Simulation summary

Calculations on BaSn6Bi2 (#12) with r²SCAN+rVV10 yield a formation energy of -0.20 eV/atom. Calculations on Bi2Au5F21 (#2) with r2SCAN yield a formation energy of -1.60 eV/atom. Calculations on In5SnBi4 (#123) with r²SCAN+rVV10 yield a formation energy of 0.09 eV/atom. With r2SCAN, we obtain for Ra2B2O5 (#2) a formation energy of -2.89 eV/atom. Calculations on ScSnO2 (#166) with r2SCAN yield a formation energy of -2.64 eV/atom. With r2SCAN, we obtain for Gd(TeO3)F (P21/m) a formation energy of -2.60 eV/atom. Calculations on TaNi4Zn3 (#123) with r2SCAN yield a formation energy of -0.24 eV/atom. With r2SCAN, we obtain for PdPtAu (C2/m) a formation energy of -0.02 eV/atom.